Calculated properties

NbZn2Ga intermetallic in P4/mmm, neutral vacant Ga site, 32-atom host supercell by r²SCAN+SOC → density of states within about 0.4 eV of the Fermi energy 0.269 states/eV per atom
Ti3InN2 in P63/mmc, neutral H interstitial, 48-atom cell by vdW-DF2 → density of states within about 0.4 eV of the Fermi energy 0.533 states/eV per atom